We ran r²SCAN on the (11-20) Cd<sub>4</sub>BeTe<sub>5</sub> surface (R3m, No. 160) and found that its surface energy per unit area is 0.20 J/m^2.
When Cs<sub>2</sub>AlHF<sub>4</sub> (P4/mmm, No. 123) is calculated with r²SCAN, the volume per atom is 20.7 A^3/atom.
When the (120) surface of ZnMoO4 (P2/c) is calculated with r²SCAN, the surface energy per unit area is 0.67 J/m^2.
We ran r2SCAN+U on Li<sub>3</sub>Ni<sub>4</sub>SbO<sub>8</sub> (P-1, No. 2) and found that its shear modulus G is 90 GPa and its Young's modulus (Y) is 224 GPa.
When zirconium molybdenum phosphate (Zr<sub>2</sub>MoO<sub>4</sub>(PO<sub>4</sub>)<sub>2</sub>) (Pbcn, No. 60) is calculated with HSE, the net magnetization is 0.00 Bohr magnetons per atom.
When ZrSnSe<sub>4</sub> (P-3m1, No. 164) is calculated with r²SCAN, the volume per atom is 27.3 A^3/atom.
When the (101) ZrSnSe<sub>3</sub> surface (Pnma, No. 62) is calculated with r2SCAN+rVV10, the surface energy per unit area is 0.25 J/m^2.
When brannerite-type thorium titanate is calculated with r²SCAN, the electron polaron level depth (E<sub>CBM</sub> − ε<sub>pol</sub>) is 1.06 eV, the electron self-trapping energy is 0.36 eV and the Ti-site electron polaron level below the conduction band edge is 1.06 eV.
When Zr<sub>7</sub>SnO<sub>16</sub> (P1, No. 1) is calculated with r²SCAN, the theoretical density is 6.13 g/cc, the energy above the lowest-energy combination of other phases is 36 meV atom⁻¹ and the E<sub>coh</sub> per atom is 7.16 eV/atom.
We ran LDA against the same structure relaxed again on YNiSi (Pnma, No. 62) (compare: structure) and found that its LDA energy relative to the lower-energy structure reported for its trial is -22 meV atom⁻¹.
We ran r²SCAN on LiAg<sub>11</sub>V<sub>12</sub>F<sub>72</sub> (C2/m, No. 12) and found that its ΔH<sub>f</sub> is -2.59 eV/atom.
When the Cu<sub>i</sub> defect in HfZr<sub>2</sub>N<sub>4</sub> (Cmcm, No. 63) is calculated with r²SCAN, the relaxation volume Ω<sub>rel</sub> of an interstitial copper atom is 7.7 Å3 and the Cu-induced change in net cell magnetic moment (one atom added) is 0.00 μB.
We ran r²SCAN on the (010) surface of Sn3S (Pmm2) (remark: on the SnS side of (010), next to Sn) and found that its DFT-r2SCAN reaction barrier for CO<sub>2</sub> dissociation from the adsorbed molecular precursor is 1.69 eV, its activation barrier E<sub>a</sub> for dissociative adsorption of CO<sub>2</sub>(g) calculated with the r2SCAN functional is 1.536 eV and its r2SCAN transition-state energy for CO<sub>2</sub> dissociation is 1.54 eV.
We ran band alignment in G0W0 (on r2SCAN's bands) on the (10-14) CsTlO<sub>2</sub> surface (R-3m, No. 166) (atoms: as cut, against: GaAs) and found that its G₀W₀ ionisation potential (IP) is 5.54 eV, its depth of the G0W0 quasiparticle conduction band edge below the vacuum level is 3.35 eV, its G₀W₀ CBO vs. GaAs is 0.81 eV, its G0W0 valence band offset (hole barrier) from GaAs is -0.20 eV and its limiting energy barrier from GaAs calculated with one-shot GW is -0.20 eV.
When the (001) surface of Hf5Ru3 (P4/mmm) is calculated with r²SCAN, the surface energy per unit area is 2.02 J/m^2.
We ran G0W0@r2SCAN (with r2SCAN's spin-orbit coupling added) on scandium orthotantalate (ScTaO<sub>4</sub>) (Cmmm, No. 65) and found that its calculated lowest direct energy gap at the G0W0 level including spin–orbit interaction is 4.58 eV and its calculated difference between the direct and fundamental band gaps (G0W0+SOC) is 0.00 eV.